Calculated properties

According to HSE06, a neutral vacant zinc site (site 2 of 6) in Zn₆MgSe₅Te₂ (R3m, rhombohedral) (42-atom simulation cell, with respect to the elemental phases) (remark: doubtful: it includes the strain energy of another functional's geometry) has a defect formation enthalpy ΔHf of 2.47 eV.
According to MACE-MPA-0 (machine-learned potential), a neutral C vacancy (site 4 of 5) in TiSi4C5 (Cm) (30-atom cell, from the pure elements) has a defect formation enthalpy ΔHf of 1.25 eV.
At the PET-MAD-S 1.6 (machine-learned potential) level, a neutral Ta-on-Rh antisite in TaV5Rh2 (P-4m2) (32-atom cell, from the pure elements) shows a defect formation enthalpy ΔHf of 1.65 eV.
According to PBEsol, neutral interstitial phosphorus in GaCa₄P (P4/mmm, tetragonal) (24-atom simulation cell, with respect to the elemental phases) has a defect formation enthalpy ΔHf of -1.75 eV.
According to r2SCAN, a neutral O vacancy (next to 1 Ni and 2 Te) in NiTeO4 (Imma) (24-atom cell, from the pure elements) (remark: not the ground state) has a defect formation enthalpy ΔHf of 2.69 eV.
According to BEEF-vdW, a neutral vacant lithium site (site 1 of 4) in CuLi₄Cl₅ (R3m, rhombohedral) (40-atom simulation cell, with respect to the elemental phases) has a defect formation enthalpy ΔHf of 3.54 eV.
At the r²SCAN+D3(BJ)-ATM level, a neutral vacant nitrogen site (site 5 of 5) in ordered Ga₀.₄Al₀.₆N (R3m, rhombohedral) (40-atom simulation cell, with respect to the elemental phases) (remark: doubtful: it includes the strain energy of another functional's geometry) shows a defect formation enthalpy ΔHf of 5.90 eV.
According to PET-OMat-S (machine-learned potential), a neutral vacant silicon site (5-fold site) in PtBaSi₃ (I4mm, tetragonal) (25-atom simulation cell, with respect to the elemental phases) has a defect formation enthalpy ΔHf of 1.35 eV.
At the MACE-MPA-0+D3(BJ) (machine-learned potential) level, a neutral vacant carbon site (site 2 of 2) in germanium carbide (P2/m, monoclinic) (supercell size: 32 atoms, chemical potential limit: Ge-rich) shows a defect formation enthalpy ΔHf of 1.85 eV.
At the HSE06 level, a neutral vacant nickel site (next to 1 Al, 3 La, 7 Ni and 1 Rh) in AlNi₈RhLa₂ (Cmmm, orthorhombic) (36-atom simulation cell, with respect to the elemental phases) (remark: doubtful: it includes the strain energy of another functional's geometry) shows a defect formation enthalpy ΔHf of 0.85 eV.
According to PET-OMAD-S (machine-learned potential), a neutral vacant palladium site (next to 11 Cu and 1 Pd) in Cu₁₃Pd₃ (Amm2, orthorhombic) (supercell size: 32 atoms, chemical potential limit: Pd-rich) has a defect formation enthalpy ΔHf of 1.69 eV.
At the PBEsol level, a neutral P vacancy (next to 6 Ti) in ZrTi3Sb2P2 (P3m1) (32-atom cell, from the pure elements) shows a defect formation enthalpy ΔHf of 4.62 eV.
At the r2SCAN level, a neutral vacant bismuth site in alpha-VBiPbO₅ (32-atom simulation cell, with respect to the elemental phases) shows a defect formation enthalpy ΔHf of 6.02 eV.
According to MACE-MPA-0 (machine-learned potential), a neutral hydrogen interstitial defect in InNiRhMg (F4̄3m, cubic) (32-atom simulation cell, with respect to the elemental phases) has a defect formation enthalpy ΔHf of 0.08 eV.
At the r2SCAN level, a neutral vacant palladium site (site 1 of 5) in AgPd₁₄Hf (P4/mmm, tetragonal) (32-atom simulation cell, with respect to the elemental phases) shows a defect formation enthalpy ΔHf of 1.56 eV.
According to r²SCAN+D3(BJ), neutral tin on the zirconium site (site 1 of 2) in Sn₂TiZr₂Se₁₀ (P3m1, trigonal) (45-atom simulation cell, with respect to the elemental phases) has a defect formation enthalpy ΔHf of 3.97 eV.